r²SCAN+rVV10 gives ordered Ga0.75Al0.25Sb (No. 215) a shear modulus of 34 GPa and a Young's modulus of 85 GPa.
r²SCAN+rVV10 gives CdAlSbTe (R3m) a computed band gap of 1.46 eV.
As measured, Ba2TiSi2O8 (P4bm) has a density of 4.43 g/cm³ (fresnoite). DFT (r2SCAN) gives Ba2TiSi2O8 (P4bm) a density of 4.41 g/cm³, an energy above competing phases of -19 meV/atom and a cohesive energy of 6.43 eV/atom.
DFT (r2SCAN) gives B2InIr2 (No. 139) a density of 13.70 g/cm³, an energy above competing phases of 15 meV/atom, a cohesive energy of 6.02 eV/atom and a states at Fermi level of 0.35 per eV per atom.
DFT (r2SCAN) predicts that the (112) surface of NaBa4Cd3 (Pmmm) has a surface energy of 0.40 J/m².
As measured, MgSiN2 (Pna21) has a thermal conductivity of 23 W/(m K) (ceramic, 300 K). Boltzmann equation in r²SCAN predicts that β-NaFeO2-type magnesium silicon nitride has a share of the lattice thermal conductivity that is tunnelling between modes at 300 K by the Boltzmann equation in r2SCAN of 0.53 %, a ratio of the lattice thermal conductivity in r2SCAN at 300 K in the best direction to that in the worst of 1.13, a lattice thermal conductivity in r2SCAN at 300 K in the worst direction of 53.65 W/(m K), a mean width of the phonons, as a share of their frequency, in r2SCAN at 300 K of 0.4 % and a mean lattice thermal conductivity at 300 K by the Boltzmann equation in r2SCAN of 58.30 W/(m K).
DFT (r2SCAN) gives I3Ir2La4 (No. 164) a plasma energy in r2SCAN of 2.07 eV, a resistivity at 300 K of a square wire 8 nm wide in r2SCAN of 120.6 μΩ cm, a phonon-limited resistivity at 77 K by Ziman's formula in r2SCAN of 35.07 μΩ cm, a Drude lifetime of the electrons at 300 K in r2SCAN of 7.3 fs, a rise of the phonon-limited resistivity with temperature at 300 K in r2SCAN of 0.340 % per K and a ratio of the highest to the lowest resistivity by direction of 72.35.
DFT (r2SCAN) predicts that NNb3Zn3 (No. 227) has a lowest plasma frequency of any direction of 2.16 eV, a highest plasma frequency of any direction of 2.16 eV, a plasma frequency along a of 2.16 eV, a plasma frequency along b of 2.16 eV, a plasma frequency along c of 2.16 eV and a root-mean-square Fermi velocity of 1.95 10⁵ m/s.
Boltzmann equation in r²SCAN+U, with V's mass set to 180 gives Ca2O3V (No. 164) (temperature: 300, mass of: V, mass: 180.0) (remark: without scattering by spins) a mean lattice thermal conductivity at 300 K by the Boltzmann equation in r2SCAN+U, with one element's mass changed of 16.97 W/(m K), a lattice thermal conductivity in its best direction at 300 K by the Boltzmann equation in r2SCAN+U, with one element's mass changed of 19.16 W/(m K), a lattice thermal conductivity in its worst direction at 300 K by the Boltzmann equation in r2SCAN+U, with one element's mass changed of 12.57 W/(m K), a ratio of the best direction's lattice thermal conductivity to the worst's at 300 K by the Boltzmann equation in r2SCAN+U, with one element's mass changed of 1.52, a mean lattice thermal conductivity with one isotope of each element at 300 K by the Boltzmann equation in r2SCAN+U, with one element's mass changed of 17.45 W/(m K) and a lattice thermal conductivity along a at 300 K by the Boltzmann equation in r2SCAN+U, with one element's mass changed of 19.16 W/(m K).
Boltzmann equation in r²SCAN gives BaRh2Si9 (No. 15) a share of the lattice thermal conductivity that is tunnelling between modes at 300 K by the Boltzmann equation in r2SCAN of 3.42 %, a ratio of the best direction's lattice thermal conductivity to the worst's at 300 K by the Boltzmann equation in r2SCAN of 1.91, a lattice thermal conductivity in its worst direction at 300 K by the Boltzmann equation in r2SCAN of 3.78 W/(m K), a mean width of the phonons, as a share of their frequency, at 300 K by the Boltzmann equation in r2SCAN of 0.83 % and a mean lattice thermal conductivity in r2SCAN at 300 K of 5.8 W/(m K).
Boltzmann equation in r²SCAN+U predicts that grattarolaite (Fe3O7P) (remark: without scattering by spins) has a ratio of the best direction's lattice thermal conductivity to the worst's at 300 K by the Boltzmann equation in r2SCAN+U of 1.09, a lattice thermal conductivity in its worst direction at 300 K by the Boltzmann equation in r2SCAN+U of 4.27 W/(m K) and a mean lattice thermal conductivity in r2SCAN+U at 300 K of 4.39 W/(m K).
DFT (r2SCAN) gives the AlC4Zr3(211) surface (No. 221) a surface energy of 1.75 J/m².
Experimentally, Nb2O5 (phase not stated) has a formation enthalpy of -1940 kJ/mol. hybrid DFT (HSE06) predicts that B-niobium pentoxide (No. 15) has a formation energy of -2.73 eV per atom.
r²SCAN+rVV10 gives calcite-type iron borate (No. 167) a computed band gap of 1.78 eV.
DFT (r2SCAN) predicts that Ag2MgGeS4 (I-4) has a density of 4.09 g/cm³, an energy above competing phases of 3 meV/atom and a cohesive energy of 3.55 eV/atom.
hybrid DFT (HSE06) predicts that lead metatantalate (No. 15) has a magnetic moment of 0.00 μB per atom.
DFT (r2SCAN) predicts that the thallium iridate pyrochlore(331) surface has a surface energy of 1.29 J/m².
AMSET without the carriers' screening of phonons (r²SCAN's bands fitted to HSE06's, with spin-orbit coupling) predicts that Cu2O11Ta4 (No. 15) has a mobility of holes at 900 K by AMSET of 1 cm²/(V s), a peak power factor with holes at 900 K by AMSET of 1.2 μW/(cm K²), a Seebeck coefficient with 10¹⁹ holes per cm³ at 900 K by AMSET of 459 μV/K, a peak figure of merit with holes at 900 K for an assumed lattice of 0.10, a mobility of holes at 900 K by AMSET along the second-best axis of 1 cm²/(V s) and a rate at which polar phonons scatter holes in the pure crystal at 900 K of 926.9 per ps.
GW (G₀W₀@HSE06) gives HfLi2P2 (No. 164) (start: HSE06) a computed band gap of 0.36 eV.
DFT (r2SCAN) predicts that Au3Pd2Sr3 (No. 63) has a density of 8.55 g/cm³, an energy above competing phases of 26 meV/atom, a cohesive energy of 3.71 eV/atom and a states at Fermi level of 0.33 per eV per atom.
DFT (r2SCAN) gives Co2HfSi2 (No. 139) a mean ε2 of the transitions between bands from 800 to 2500 nm of 28.1, a mean absorption of a small sphere in water from 700 to 1350 nm of 6.3 μm² per μm³ and a mean absorption of a small sphere in water from 400 to 700 nm of 16.9 μm² per μm³.
Boltzmann equation in the hybrid HSE06 gives In2OY4 (No. 11) (remark: without scattering by electrons; metallic, and in good metals electrons carry most of the heat; the lattice part leaves out scattering by electrons, so may be too high) a ratio of the best direction's lattice thermal conductivity to the worst's at 300 K by the Boltzmann equation in HSE06 of 1.40, a lattice thermal conductivity in its worst direction at 300 K by the Boltzmann equation in HSE06 of 1.90 W/(m K) and a mean lattice thermal conductivity in HSE06 at 300 K of 2.21 W/(m K).
DFT (r2SCAN) predicts that MgSe3Zn2 (No. 9) has a volume of 23.9 Å³ per atom.
Boltzmann equation in r²SCAN, with Cd's mass set to 24.3 predicts that Be3CdTe4 (No. 215) (temperature: 300, mass of: Cd, mass: 24.3) has a share of the lattice thermal conductivity that is tunnelling between modes at 300 K by the Boltzmann equation in r2SCAN, with one element's mass changed of 0.87 %, a share of the heat-carrying phonons' scattering that is by four-phonon collisions at 300 K by the Boltzmann equation in r2SCAN, with one element's mass changed of 9.7 %, a free path beyond which half of the heat is carried at 300 K by the Boltzmann equation in r2SCAN, with one element's mass changed of 87.5 nm, a lattice thermal conductivity along a at 300 K by the Boltzmann equation in r2SCAN, with one element's mass changed of 18.11 W/(m K), a lattice thermal conductivity along b at 300 K by the Boltzmann equation in r2SCAN, with one element's mass changed of 18.11 W/(m K) and a lattice thermal conductivity along c at 300 K by the Boltzmann equation in r2SCAN, with one element's mass changed of 18.11 W/(m K).